| Formula | System | Method | Remark | Result |
|---|---|---|---|---|
| amorphous InGaZnO4 with 6.9 OH per nm² | N atom (in C8H25N4Sn; bonded to H, 2 C and Sn; donating an H bond to O) of reacted Sn(NMe2)4 (turned into C8H25N4Sn (with H from the slab, on Ga and O)), coverage 0.86 per nm² | r²SCAN ΔSCF on r²SCAN+rVV10 geometries | its lab check passed, but had no case like this; one small patch, and a learned potential made the glass; the surface is metastable, as it has a lower form; other products may be lower | N 1s binding energy (referenced to the vacuum level of the adsorbate-free surface, calibrated to one measured line) 404.73 eV |
| β-Mo2N (001) surface without adsorbates | surface N atom (bonded to 5 Mo; level with the surface's top heavy atom; one of 8 alike) | PBEsol ΔSCF on r²SCAN+rVV10 geometries | its lab check passed, but had no case like this | N 1s BE (vs. EF, one-point calibration to experiment) 398.04 eV; N 1s chemical shift referenced to the substrate's own N 1s line -0.37 eV |
| a-SiO2 functionalized with OH at 4.1 groups/nm² | N atom (in a molecule with no bond to the surface; bonded to 2 C and Zr; accepting an H bond from O; one of 4 alike) of intact adsorbed Zr(NEtMe)4, coverage 0.69 per nm² | HSE06 ΔSCF on r²SCAN+rVV10 geometries | its lab check passed, but had no case like this; one small patch, and a learned potential made the glass; the surface is metastable, as it has a lower form; at best metastable, as a reacted form is lower | N 1s binding energy (referenced to the vacuum level of the adsorbate-free surface, calibrated to one measured line) 403.44 eV |
| clean Ru(0001) | N atom (in C4H10NSi; bonded to 2 C and Si, and to Ru of the surface) of reacted SiH3(NEt2) (split into C4H10NSi (on Ru) and 3 × H (on Ru)), coverage 0.99 per nm² | r²SCAN ΔSCF on r²SCAN+rVV10 geometries | its lab check passed, but had no case like this; other products may be lower | N 1s BE (vs. EF, one-point calibration to experiment) 398.50 eV |
| bare (10-10) face of AlN | surface N atom (bonded to H and 3 Al; level with the adsorbate-free surface's top heavy atom) beside reacted iPrOH (split into C3H7O (on Al) and H (on N)), coverage 1.08 per nm² | r²SCAN ΔSCF on r²SCAN+rVV10 geometries | its lab check passed, but had no case like this; other products may be lower | N 1s binding energy (referenced to the vacuum level of the adsorbate-free surface, calibrated to one measured line) 402.16 eV; N 1s chemical shift referenced to the substrate's own N 1s line 1.05 eV; ΔBE_initial(N 1s) vs. substrate peak 0.31 eV; N 1s core-level shift from the substrate line (final-state part only) 0.74 eV |
| (0001) face of beta-Si3N4 bearing 6.0 NH2 and 6.0 NH species per square nanometre | N atom (in H6HfN3; bonded to 2 H and Hf; accepting an H bond from N; one of 3 alike) of the adsorbed product of the step N-HfCl(NH2)2* + NH3 → N-Hf(NH2)3* + HCl (earlier: HfCl4 binds at N-H and loses Cl as HCl, then NH3 replaces the grafted group's Cl with NH2, releasing HCl (twice)), coverage 0.67 per nm² | HSE06 ΔSCF on r²SCAN+rVV10 geometries | its lab check passed, but had no case like this; the product may have lower forms | N 1s binding energy (referenced to the vacuum level of the adsorbate-free surface, calibrated to one measured line) 401.16 eV; N 1s chemical shift referenced to the substrate's own N 1s line 0.72 eV |
| (2×2)-O_fcc/Ir(111) at θ_O = 0.25 | N atom (in C6H14NSi; bonded to 2 C and Si) of reacted SiH3(NiPr2) (split into C6H14NSi (on Ir and O), 2 × H (on Ir) and OH (with O from the slab, with no bond to the surface)), coverage 0.98 per nm² | r²SCAN ΔSCF on r²SCAN+rVV10 geometries | its lab check passed, but had no case like this; other products may be lower | N 1s BE (vs. EF, one-point calibration to experiment) 397.34 eV |
| OH/H-terminated GaN(10-10) (one OH on each top-layer Ga, one H on each top-layer N) | surface N atom (bonded to H and 3 Ga; donating an H bond to O; 1.7 Å below the surface's top heavy atom; one of 6 alike) | r²SCAN ΔSCF on r²SCAN+rVV10 geometries | its lab check passed, but had no case like this | N 1s ionization potential (IP, relative to vacuum, aligned to one experimental line) 403.08 eV; N 1s chemical shift referenced to the substrate's own N 1s line 0.91 eV; ΔBE_initial(N 1s) vs. substrate peak 0.24 eV; N 1s core-level shift from the substrate line (final-state part only) 0.67 eV |